Calculated properties

NbFeB [P-62m, hexagonal] was studied in PBEsol+DMFT at 600 K with a fixed double counting, paramagnetic, where its paramagnet's gap by DMFT equals 0.0 eV, its mass enhancement by DMFT equals 1.65, its electronic heat capacity coefficient γ by DMFT, per formula unit equals 7.1 mJ/(mol K²), its instantaneous local moment by DMFT equals 1.804 μB and its lasting local moment by DMFT equals 0.51 μB.

Sc12Co6Al [Im-3, cubic] was studied in PBEsol+DMFT at 600 K with a fixed double counting, paramagnetic, where its paramagnet's gap by DMFT equals 0.0 eV, its mass enhancement by DMFT equals 1.13, its electronic heat capacity coefficient γ by DMFT, per formula unit equals 45.6 mJ/(mol K²), its largest instantaneous local moment along one axis by DMFT equals 1.40 μB and its paramagnet's largest lasting local moment along one axis by DMFT equals 0.12 μB.

Pd20Au3Ge6 [Fm-3m, cubic] (double counting: fixed, bands: pbesol, kelvin: 600) was studied in PBEsol+DMFT at 600 K with a fixed double counting, paramagnetic, where its paramagnet's gap by DMFT equals 0.0 eV, its mass enhancement by DMFT equals 1.03, its electronic heat capacity coefficient γ by DMFT, per formula unit equals 22.5 mJ/(mol K²), its lasting local moment by DMFT equals 0.00 μB and its instantaneous local moment by DMFT equals 0.715 μB.

Within r²SCAN+DMFT at 600 K with a fixed double counting, paramagnetic, LuNi5 [P6/mmm, hexagonal] is found to have a paramagnet's gap by DMFT of 0.0 eV, a largest instantaneous local moment along one axis by DMFT of 1.01 μB and a paramagnet's largest lasting local moment along one axis by DMFT of 0.15 μB.

L12 Fe3Ga was studied in PBEsol+DMFT at 600 K with a fixed double counting, paramagnetic, where its paramagnet's gap by DMFT equals 0.0 eV, its largest instantaneous local moment along one axis by DMFT equals 2.31 μB and its paramagnet's largest lasting local moment along one axis by DMFT equals 1.75 μB.

Zr3TiCu2 [P4mm, tetragonal] was studied in PBEsol+DMFT at 600 K with a fixed double counting, paramagnetic, where its paramagnet's gap by DMFT equals 0.0 eV, its mass enhancement by DMFT equals 1.04, its electronic heat capacity coefficient γ by DMFT, per formula unit equals 8.8 mJ/(mol K²), its largest instantaneous local moment along one axis by DMFT equals 1.66 μB and its paramagnet's largest lasting local moment along one axis by DMFT equals 0.10 μB.

Fe3NiP2 [P-62m] (double counting: fixed, bands: r2scan, kelvin: 300) was studied in r²SCAN+DMFT at 300 K with a fixed double counting, paramagnetic, where its paramagnet's gap by DMFT equals 0.0 eV, its paramagnet's largest lasting local moment along one axis by DMFT equals 0.78 μB and its largest instantaneous local moment along one axis by DMFT equals 1.93 μB.

Within r²SCAN+DMFT at 600 K with a fixed double counting, paramagnetic, Ni3ZnB2 [C2/m, monoclinic] is found to have a paramagnet's gap by DMFT of 0.0 eV, a mass enhancement by DMFT of 1.18, an electronic heat capacity coefficient γ by DMFT, per formula unit of 4.8 mJ/(mol K²), an instantaneous local moment by DMFT of 1.029 μB and a lasting local moment by DMFT of 0.04 μB.